According to rev-vdW-DF2, HgZn5STe5 in P3m1 has a theoretical band gap of 0.00 eV. According to LDA, orthorhombic GaSc7N8 in Cmmm has a theoretical band gap of 0.00 eV. According to PBE0, CdZnS2 in P-4m2 has a theoretical band gap of 3.35 eV. At the LDA level, hexagonal Cd4Sb2Se in P-6m2 shows a theoretical band gap of 0.00 eV. At the HSE06@PBE level, a sheet of Sb2Se2Te (+1.5% biaxial strain in its plane) shows a theoretical band gap of 1.12 eV. At the GW (G0W0 from PBE) level, cubic Al3InAs4 in P-43m (uniaxial strain ε = +1.5% along [001]) shows a theoretical band gap of 1.79 eV. At the GW (G0W0 from PBE) level, orthorhombic MoWO6 in Amm2 shows a theoretical band gap of 2.56 eV. At the PBE level, orthorhombic NiCoHfSi2 in Cmme shows a theoretical band gap of 0.00 eV.